The band of the bend of H bonded to two Si (one mode per cell) at the reacting site after the step SiH3* → SiH* + H2(g) (at two bonded surface atoms (Si-SiH3 and Si-H)) on otherwise H-saturated Si(110) surface (1.3 nm² cell) was studied in PBEsol (remark: not checked against measurements; the product may have lower forms; rough, from few k-points), where its integrated IR absorption intensity per cell, summed over both in-plane polarisations equals 1000 km/mol.

Within PBEsol, the band of the antisymmetric deformation of CH3 bonded to N (the higher in wavenumber of 2 such; 2 modes per cell) at the reacting site after the step O-H* + O-Hf(NEtMe)3* → (O)2Hf(NEtMe)2* + HNEtMe (earlier: Hf(NEtMe)4 binds at O-H and loses NEtMe as HNEtMe) on amorphous SiO₂ slab bearing 4.1 OH per square nanometer of surface (1.5 nm² cell) (remark: not checked against measurements; one small patch, and a learned potential made the glass; the product may have lower forms; rough, from few k-points) is found to have an integrated IR absorption intensity per cell, summed over both in-plane polarisations of 37 km/mol.